Crystal, Symmetry, Case, Functional, Maximum distance from Te to its first-shell neighbors [Å], Strain perpendicular to the (001) plane [%]
TlRbLi2TeSe, Pm, -1.5% biaxial strain in the (001) plane, DFT (PBEsol), 2.898, 0.872